Simulation summary

At the HSE06+D3 level, ZrAs2O6F2 (No. 164) (ε_[0001] = +2.4%, uniaxial) shows an average strain perpendicular to the loading direction of -0.168 %. According to r²SCAN, manganese tetraboride (No. 58) (ε_[001] = -0.75%, uniaxial) has a net spin moment of 0.14 Bohr magnetons per atom. At the PBEsol level, strontium dioxide (No. 139) (ε_[100] = -1%, uniaxial) shows a strain energy E_s of 0.622 meV per atom and an axial stress under uniaxial loading (tensile positive) of -1.464 GPa. According to r²SCAN, HfAgScSe4 (No. 74) has a volume per atom of 25.0 A^3/atom. According to PBEsol+DMFT, Pd5Fe3 (No. 123) has a largest lasting magnetic moment of any d shell in the paramagnetic regime of 2.833 Bohr magnetons and a maximum equal-time d-shell moment of 2.976 Bohr magnetons. According to rMS-RPBEl, TaNi4Al5 (P4/mmm) has an enthalpy of formation of -0.60 eV per atom. According to r²SCAN, CdAuGa (Pnma) has a computed band gap E_g of 0.00 eV. According to PBEsol, Gd2CN2O2 (No. 164) (+1.5% (0001) biaxial strain) has a volume per atom of 14.5 A^3/atom. According to HISS, Nb6PbS16 (No. 38) has a computed band gap E_g of 0.00 eV. At the PBEsol level, Hf3TiO8 (R-3m) (at 16 GPa) shows a computed minimum direct band gap of 2.163 eV. According to r²SCAN, CuTlO2 (No. 194) (+3% (0001) biaxial strain) has an ε_zz (z normal to the (0001) plane) of -2.144 %. According to r²SCAN, Sn3Ir4FeLa2 (No. 115) (lattice parameters set to La2FeIr4Ge3 values) has an elastic stiffness coefficient c13 of 227.4 GPa, an elastic stiffness coefficient c33 of 336.7 GPa, an elastic stiffness coefficient c44 of 47.15 GPa, a largest single-site spin moment (m_max) of 2.953 Bohr magnetons, a Hill-averaged Poisson ratio of 0.407 and an isotropic aggregate V_P of 4.850 km/s.